Computed values

DD-RSH-CAM gives a N interstitial defect (N_i) in trigonal Te (P3121) a distance from the N atom to its nearest neighbour, Te (charge 0) of 2.00 Å and a distance from the N atom to its nearest neighbour, Te (charge -1) of 1.95 Å.